Calculated properties

At the DD-PBE0 on HSE06 geometries level, a Mn–Ge defect pair (Mn<sub>Ga</sub>–Ge<sub>Ga</sub>) in gallium(III) nitride (GaN) (charge 0, spin 5/2, about C1 symmetry, nucleus: Ga with 4 N at 1.91 to 1.96 Å, 3.17 Å from the atom with the most spin) (remark: the isotropic part lacks core polarization) shows a ⁶⁹Ga isotropic hyperfine coupling of 9.37 MHz and an anisotropic part (A∥ − a<sub>iso</sub>)/2 of the ⁶⁹Ga hyperfine interaction of 0.61 MHz.
According to r²SCAN, a Mg–C defect pair (Mg<sub>Si</sub>–C<sub>Si</sub>) in quartz (silicon dioxide) in P3<sub>2</sub>21 (ground-state configuration in each charge state) (remark: the supercell may bias an open shell's anisotropy; not checked against measurements) has a dE_f/dε_∥ ((001) biaxial strain, tension positive, charge state -1, E<sub>F</sub> = E<sub>VBM</sub>) of -80 meV/%, a rate of change of the formation energy with uniaxial-stress tensile strain along [100], q = -1, Fermi energy at the valence band edge, lowest value over orientations of -48 meV/% and a formation energy change per unit tensile strain under [100] uniaxial stress, highest value over orientations, q = -1, E<sub>F</sub> at the valence band maximum of -6 meV/%.